{"compound": "As2 Mg1 Pd4", "space_group": "P4_2/mnm", "method": "r²SCAN", "volume [Å^3/atom]": 17}